Within DFT-LDA, monoclinic Se4VZr in Pc, No. 7 (-0.8% equibiaxial strain in (001)) is found to have a volume per atom of 20.6 Å³/atom.
Within PET-OMat-S (machine-learned potential), GaTaO4 in Cmc21 (+1% biaxial strain in the (010) plane) is found to have a volume per atom of 13.1 Å³/atom.